Computed values

When solute Ge atoms in tantalum disilicide (TaSi₂) (No. 180) (rich limits from the elemental reference phases or the onset of spontaneous vacancy formation, neglecting secondary compound phases) is calculated with PBEsol on r2SCAN geometries (remark: not checked against measurements), the equilibrium interstitial diffusion activation energy Q in the Ta-rich limit, measured from its lowest-energy site is 5.74 eV and the equilibrium interstitial diffusion activation energy Q in the Si-rich limit, measured from its lowest-energy site is 4.87 eV.